First-principles data

monoclinic ordered Ga0.8Al0.2P0.8Sb0.2 [Cm, no. 8]; r2SCAN+SOC (remark: doubtful: it includes the strain energy of another functional's geometry); ΔH_f: -0.46 eV/atom
rhombohedral HfTaC2 [R-3m, no. 166], (11-20) facet, 4.8 Å thick film; SevenNet-0 (machine-learned potential); surface energy σ: 3.15 J m⁻²
monoclinic BiSbSeTe2 [C2/m, no. 12], 2D form, layer count 2; r2SCAN+rVV10; calculated bandgap: 0.57 eV
cubic potassium silicofluoride, (110) facet, 11.5 Å thick film; PBE0@PBE; electron affinity (EA): 0.81 eV